Calculations on a (110) slab of ordered HgSe0.5Te0.5 in No. 122 (film thickness 4.5 Å) with MACE-MPA-0 (machine-learned potential) yield a γ_surf of 0.08 J/m2.

Calculations on a (11-20) slab of LuTeH in No. 187 (film thickness 7.7 Å) with SevenNet-l3i5 (machine-learned potential) yield a γ_surf of 0.61 J/m2.

With PET-OMat-S (machine-learned potential), we obtain for a (100) slab of Ag3AsSe4 in No. 31 (film thickness 4.0 Å) a γ_surf of 0.26 J/m2.

With HSE06, we obtain for the (100) surface of HfCoGe in Pnma (9.6 Å film) (remark: doubtful: it includes the strain energy of another functional's geometry) a γ_surf of 2.24 J/m2.

With r²SCAN, we obtain for the (010) surface of Hf5TaC6 in C2/m (4.9 Å film) a γ_surf of 3.87 J/m2.

Calculations on the (001) surface of Ca4Mg in P-421c (15.4 Å film) with PBEsol yield a γ_surf of 0.63 J/m2.

With SOGGA, we obtain for a (10-10) slab of YbZnSn in No. 186 (film thickness 11.9 Å) (remark: doubtful: it includes the strain energy of another functional's geometry) a γ_surf of 1.47 J/m2.

With LDA, we obtain for a (110) slab of Y4HfN5 in No. 87 (film thickness 5.3 Å) (remark: doubtful: it includes the strain energy of another functional's geometry) a γ_surf of 2.18 J/m2.

Calculations on a (010) slab of Sc3Ag2Ga4 in No. 12 (film thickness 8.8 Å) with SevenNet-l3i5 (machine-learned potential) yield a γ_surf of 1.05 J/m2.

With BEEF-vdW, we obtain for a (001) slab of MgScGa in No. 62 (film thickness 12.4 Å) (remark: doubtful: it includes the strain energy of another functional's geometry) a γ_surf of 1.24 J/m2.

Calculations on the (11-20) surface of RbLi2BiCl6 in R-3 (9.9 Å film) with HISS (remark: doubtful: it includes the strain energy of another functional's geometry) yield a γ_surf of 0.17 J/m2.

Calculations on a (110) slab of Sc2NiIn in No. 123 (film thickness 6.7 Å) with PBEsol yield a γ_surf of 1.31 J/m2.

Calculations on a (001) slab of YScN2 in No. 141 (film thickness 11.6 Å) with LDA yield a γ_surf of 1.33 J/m2.

With MS-PBEl, we obtain for the (001) surface of UPO4Cl in Cmcm (7.0 Å film) (remark: doubtful: it includes the strain energy of another functional's geometry) a γ_surf of 0.26 J/m2.

With r²SCAN, we obtain for a (101) slab of PtIn2 in No. 140 (film thickness 6.4 Å) a γ_surf of 0.80 J/m2.

With vdW-DF-cx, we obtain for a (110) slab of TiVRuSn in No. 216 (film thickness 6.7 Å) (remark: doubtful: it includes the strain energy of another functional's geometry) a γ_surf of 2.20 J/m2.

Calculations on a (100) slab of Hf2Se3 in No. 11 (film thickness 12.7 Å) with HSE06 (remark: doubtful: it includes the strain energy of another functional's geometry) yield a γ_surf of 0.63 J/m2.

Calculations on the (100) surface of MgLaSn in P4/nmm (9.2 Å film) with r2SCAN+SOC yield a γ_surf of 0.96 J/m2.

With MACE-MPA-0 (machine-learned potential), we obtain for a (100) slab of SrRuGe3 in No. 107 (film thickness 8.9 Å) a γ_surf of 0.81 J/m2.

Calculations on the (110) surface of RhNi2Al3 in P4/mmm (12.3 Å film) with MACE-MPA-0 (machine-learned potential) yield a γ_surf of 1.58 J/m2.

With PET-MAD-S 1.6 (machine-learned potential), we obtain for a (100) slab of Y3GeC in No. 63 (film thickness 3.7 Å) (remark: doubtful: the cells may differ in a second way, such as a distortion that only some of them made, so their differences needn't come from the stated change) a γ_surf of 0.91 J/m2.

Calculations on a (10-11) slab of La2PtAl6Si4 in No. 166 (film thickness 7.2 Å) with HSE06 (remark: doubtful: it includes the strain energy of another functional's geometry) yield a γ_surf of 1.21 J/m2.

Calculations on a (10-10) slab of Mg2Ge in No. 189 (film thickness 18.5 Å) with r2SCAN+SOC yield a γ_surf of 0.88 J/m2.

Calculations on a (010) slab of IrB in No. 62 (film thickness 7.6 Å) with r²SCAN (remark: doubtful: it includes the strain energy of another functional's geometry) yield a γ_surf of 2.20 J/m2.